Computed values

| crystal | space group | case | method | remark | surface energy [J/m²] |
|---|---|---|---|---|---|
| Cu3AlSiSe5 | Cc | (111) surface | r2SCAN meta-GGA | - | 0.29 |
| ordered MgIn<sub>0.25</sub>Ga<sub>1.75</sub>Te<sub>4</sub> | P-4, No. 81 | (112) facet | r2SCAN meta-GGA | - | 0.40 |
| Cs2NaYH6 | Fm-3m | (100) surface | r2SCAN meta-GGA | - | 0.30 |
| Ti<sub>2</sub>ScGeN<sub>2</sub> | R-3m, No. 166 | (10-14) facet | r2SCAN meta-GGA | - | 1.47 |
| ZnBa<sub>8</sub>B<sub>6</sub>N<sub>12</sub> | Fd-3m, No. 227 | (111) facet | r2SCAN meta-GGA | perhaps lowered by a distortion | 0.72 |
| MoBi<sub>22</sub>YAs<sub>8</sub>Te<sub>24</sub> | Cm, No. 8 | (110) facet | r2SCAN+rVV10 | may be polar | 0.40 |
| Cs<sub>2</sub>SH<sub>2</sub>Se | P4<sub>2</sub>/m, No. 84 | (110) facet | r2SCAN+rVV10 | - | 0.24 |
| LaCa<sub>2</sub>GeS<sub>4</sub>Cl<sub>3</sub> | Cmc2<sub>1</sub>, No. 36 | (010) facet | r2SCAN meta-GGA | - | 0.30 |
| aluminium selenide (Al<sub>2</sub>Se<sub>3</sub>) | Cc, No. 9 | (13-1) facet | r2SCAN meta-GGA | - | 0.46 |
| tristrontium tungstate (Sr<sub>3</sub>WO<sub>6</sub>) | Cc, No. 9 | (111) facet | r2SCAN meta-GGA | - | 0.99 |
| Sc<sub>2</sub>BaTe<sub>4</sub> | Cmcm, No. 63 | (001) facet | r2SCAN meta-GGA | - | 0.43 |
| Nb<sub>2</sub>B | I4/mcm, No. 140 | (103) facet | r2SCAN meta-GGA | - | 2.94 |
| zirconium nickel stannide (ZrNiSn) | Pnma, No. 62 | (112) facet | r2SCAN meta-GGA | - | 1.47 |
| MnCuS<sub>2</sub> | Cm, No. 8 | (110) facet | r2SCAN meta-GGA | - | 0.62 |
| Bi<sub>3</sub>O<sub>7</sub>As | R3m, No. 160 | (11-20) facet | r2SCAN meta-GGA | - | 0.36 |
| Cs<sub>2</sub>Ge<sub>2</sub>SiO<sub>7</sub> | C2, No. 5 | (001) facet, same orientation, cut at a different position | r2SCAN+rVV10 | - | 0.35 |
| AlCuMgLi | I-4m2, No. 119 | (101) facet | r2SCAN meta-GGA | - | 1.00 |
| AlWP<sub>3</sub>O<sub>12</sub> | R-3, No. 148 | (11-20) facet | r2SCAN meta-GGA | - | 0.92 |
| Ga<sub>2</sub>IrLa<sub>6</sub> | P-62m, No. 189 | (10-10) facet | GGA-PBEsol | - | 0.87 |
| ScTi8N9 | I4/mmm | (110) surface | r2SCAN meta-GGA | - | 1.40 |
| Cu2Nb7TcO20F | Cm | (001) surface | r2SCAN meta-GGA | may be polar | 1.02 |
| Ti<sub>2</sub>Zn<sub>3</sub>O<sub>7</sub> | Cmc2<sub>1</sub>, No. 36 | (001) facet | r2SCAN meta-GGA | may be polar | 2.31 |
| inverse spinel manganese gallium oxide | P4<sub>1</sub>22, No. 91 | (001) facet | r2SCAN+U | may be polar | 1.32 |
| Al<sub>6</sub>ZnSiP<sub>8</sub> | P3m1, No. 156 | (10-10) facet | r2SCAN meta-GGA | may be polar | 0.95 |